Calculated properties

compound  symmetry  method  result
Au8Si  I4/mmm  DFT-r2SCAN  unscreened plasma energy of free electrons 6.35 eV; least unscreened plasma energy over polarisations 6.13 eV; plasmonic quality −ε1/ε2 at 633 nm 1.6; sunlight absorbed by an opaque piece 25 %; daylight through a 10 nm film 40 %; width of hyperbolic range 0.00 eV
Pt₂SrB₂C  I4/mmm, No. 139  DFT-r2SCAN  unscreened plasma energy of free electrons 3.69 eV; least unscreened plasma energy over polarisations 3.53 eV; lowest plasmon 17.08 eV; sunlight absorbed by an opaque piece 51 %; daylight through a 10 nm film 26 %; width of hyperbolic range 0.00 eV
RhLi₂Si₂  R3̄m, No. 166  DFT-r2SCAN  unscreened plasma energy of free electrons 6.18 eV; least unscreened plasma energy over polarisations 5.63 eV; lowest plasmon 18.90 eV; sunlight absorbed by an opaque piece 45 %; daylight through a 10 nm film 32 %; width of hyperbolic range 0.00 eV
TlHgMg₂Li₄  P4̄m2, No. 115  DFT-r2SCAN  unscreened plasma energy of free electrons 6.20 eV; least unscreened plasma energy over polarisations 5.82 eV; lowest plasmon 2.09 eV; width of clear window above plasmon 0.00 eV; plasmonic quality −ε1/ε2 at 633 nm 1.7; sunlight absorbed by an opaque piece 28 %
Mo₁₀Si₅P  I422, No. 97  DFT-r2SCAN  unscreened plasma energy of free electrons 3.47 eV; lowest plasmon 22.40 eV; sunlight absorbed by an opaque piece 38 %; daylight through a 10 nm film 19 %; width of hyperbolic range 0.00 eV; mean interband ε2 from 800 to 2500 nm 61
NiCo  P3̄m1, No. 164  DFT-r2SCAN  unscreened plasma energy of free electrons 6.85 eV; least unscreened plasma energy over polarisations 6.16 eV; lowest plasmon 10.07 eV; plasmonic quality −ε1/ε2 at 633 nm 0.44; sunlight absorbed by an opaque piece 30 %; daylight through a 10 nm film 15 %
AcPtAl2Ge  I4mm  DFT-r2SCAN  unscreened plasma energy of free electrons 3.85 eV; least unscreened plasma energy over polarisations 3.42 eV; lowest plasmon 14.21 eV; sunlight absorbed by an opaque piece 45 %; daylight through a 10 nm film 21 %; width of hyperbolic range 0.00 eV
PdSrSb  I4₁md, No. 109  r2SCAN+rVV10  unscreened plasma energy of free electrons 3.73 eV; least unscreened plasma energy over polarisations 3.47 eV; lowest plasmon 12.30 eV; plasmonic quality −ε1/ε2 at 633 nm 0.14; sunlight absorbed by an opaque piece 53 %; daylight through a 10 nm film 52 %
SnIr₂Y₂  Immm, No. 71  DFT-r2SCAN  unscreened plasma energy of free electrons 3.94 eV; least unscreened plasma energy over polarisations 3.21 eV; lowest plasmon 12.69 eV; sunlight absorbed by an opaque piece 48 %; daylight through a 10 nm film 32 %; width of hyperbolic range 0.00 eV
PdCo₃Sc₄  P4/mmm, No. 123  DFT-r2SCAN  unscreened plasma energy of free electrons 4.61 eV; lowest plasmon 13.12 eV; sunlight absorbed by an opaque piece 48 %; daylight through a 10 nm film 31 %; width of hyperbolic range 0.00 eV; mean interband ε2 from 800 to 2500 nm 19
La4CO2S  P2/m  DFT-r2SCAN  unscreened plasma energy of free electrons 4.11 eV; least unscreened plasma energy over polarisations 3.75 eV; lowest plasmon 12.54 eV; plasmonic quality −ε1/ε2 at 633 nm 0.05; sunlight absorbed by an opaque piece 57 %; daylight through a 10 nm film 70 %
Ta₅HfC₆  C2/m, No. 12  DFT-r2SCAN  unscreened plasma energy of free electrons 6.77 eV; least unscreened plasma energy over polarisations 6.42 eV; lowest plasmon 23.68 eV; plasmonic quality −ε1/ε2 at 633 nm 1.0; sunlight absorbed by an opaque piece 34 %; daylight through a 10 nm film 52 %
Ca8Al  I4/mmm  DFT-r2SCAN  unscreened plasma energy of free electrons 2.95 eV; least unscreened plasma energy over polarisations 2.86 eV; lowest plasmon 9.21 eV; plasmonic quality −ε1/ε2 at 633 nm 1.5; sunlight absorbed by an opaque piece 31 %; daylight through a 10 nm film 55 %
IrNb₅  Cmmm, No. 65  DFT-r2SCAN  unscreened plasma energy of free electrons 5.95 eV; least unscreened plasma energy over polarisations 5.61 eV; lowest plasmon 11.64 eV; plasmonic quality −ε1/ε2 at 633 nm 0.46; sunlight absorbed by an opaque piece 31 %; daylight through a 10 nm film 15 %
Ga₃RuTb  Pm3̄m, No. 221  DFT-r2SCAN  unscreened plasma energy of free electrons 3.45 eV; lowest plasmon 16.02 eV; sunlight absorbed by an opaque piece 46 %; daylight through a 10 nm film 20 %; mean interband ε2 from 800 to 2500 nm 23
PdMg₁₁Ba  C2/m, No. 12  DFT-r2SCAN  unscreened plasma energy of free electrons 4.29 eV; least unscreened plasma energy over polarisations 3.96 eV; lowest plasmon 10.22 eV; plasmonic quality −ε1/ε2 at 633 nm 1.3; sunlight absorbed by an opaque piece 22 %; daylight through a 10 nm film 27 %